DFT results

| Compound | Method | Remark | Br-Si bond length in the transition state (forming bond) [Å] | TS imaginary mode frequency with a frozen slab (absolute value) [cm^-1] | net QTAIM charge on the adsorbate in the transition state [e] | ZPE difference between transition state and initial state [eV] |
|---|---|---|---|---|---|---|
| reaction of adsorbed TiBr4 with adsorbed SiCl3 to adsorbed TiBr3 and adsorbed SiBrCl3 on Si/Ti-terminated C54-TiSi2(131) (axes a < b < c) | rev-vdW-DF2 | further bonds break past the saddle | 2.66 | 51 | -1.44 | -0.01 |